Calculated properties

(110) surface of molybdenum, initially bare, with 7.2 hydrogen atoms added per square nanometer, recoil ejection of H from the surface, kick along the outward normal to the H atom, which has 3 H-Mo bonds to the surface and is outermost, 0.84 nm² cell at 0 K, one trajectory after a recoil of 3.318 eV | r2SCAN molecular dynamics | height gained by the hydrogen atom after 2.19 fs 0.54 angstrom | height gained by the hydrogen atom after 4.73 fs 1.07 angstrom | height gained by the hydrogen atom after 7.45 fs 1.50 angstrom | height gained by the hydrogen atom after 12.22 fs 2.02 angstrom | height gained by the hydrogen atom after 19.29 fs 2.52 angstrom
dimerized Si(100) (2×1) precovered with one H per dimer atom and loaded with an additional 0.8 HF per nm², recoil ejection of H from the surface, kick along the outward normal to the H atom, which has 1 H-Si bond to the surface and lies 0.01 Å below the highest atom, 1.18 nm² cell at 0 K, one trajectory after a recoil of 3.705 eV | r2SCAN molecular dynamics | height gained by the hydrogen atom after 2.13 fs 0.53 angstrom | height gained by the hydrogen atom after 4.93 fs 1.05 angstrom | height gained by the hydrogen atom after 9.13 fs 1.56 angstrom | height gained by the hydrogen atom after 15.16 fs 2.05 angstrom